Computed values

Ba6OSe3S2 in C2/m was studied in r2SCAN+rVV10, where its calculated band gap equals 2.21 eV.
Within HSE, LiAcIrO5 in C2/c is found to have a calculated band gap of 1.57 eV.
Within GW (G0W0@r2SCAN), SrBi2O4 in C2/m is found to have a calculated band gap of 4.21 eV.
Li4CuCo5O12 in C2/m was studied in HSE, where its calculated band gap equals 1.05 eV.